DFT results

Task: estimate the r2SCAN meta-GGA result for Pd6AuAl (P4/mmm).
Answer: density of states at the Fermi level with spin-orbit coupling 0.86 per eV per atom

Task: estimate the r2SCAN meta-GGA result for YPd6Au2 (P42/mnm).
Answer: density of states at the Fermi level with spin-orbit coupling 0.41 per eV per atom